DFT results

formula & symmetry & method & result & experiment \\
\hline
Co$_{11}$Ni$_{2}$Pd$_{3}$ & Pm$\bar{3}$m, no. 221 & r²SCAN & crystal density 9.46 g/cm^3; E$_{hull}$ (compound itself excluded from the hull) 138 meV/atom; cohesive energy (E$_{coh}$) 4.48 eV/atom; DOS at E$_{F}$ 0.77 per eV per atom & - \\
Ag2CdGeTe4 & I-4 & G0W0 from HSE06 with spin-orbit coupling & E$_{inv}$ (G0W0, negative for inverted bands) 0.80 eV; G₀W₀ margin of the topological class 0.80 eV & - \\
CaMnTiN$_{3}$ & Pmmn, no. 59 & r²SCAN & volume 12 Å3/atom & - \\
Sc$_{2}$RhO$_{5}$ & P2/c, no. 13 & r²SCAN & theoretical bandgap 0.3 eV & - \\
tetragonal spinel Cu$_{2}$GeO$_{4}$ & - & r2SCAN+U & net moment per magnetic atom from an unconstrained noncollinear calculation 0.00 μB & - \\
barium thioaluminate & I422, no. 97 & HSE & theoretical direct gap E$_{g}$^dir 4.93 eV & BaAl2S4 (cubic, Pa-3): band gap 4.1 eV \\
In$_{2}$SnO$_{4}$ & P2$_{1}$/c, no. 14 & r2SCAN+rVV10 & volume 15 Å3/atom & - \\
Cu$_{2}$HfRuS$_{5}$ & Pmn2$_{1}$, no. 31 & r2SCAN+rVV10 & net magnetization 0.0 μB/atom & - \\